DFT results

r2SCAN predicts that chalcopyrite CuGaS$_2$ (space group I-42d) has an E$_{form}$ of -0.7 eV per atom.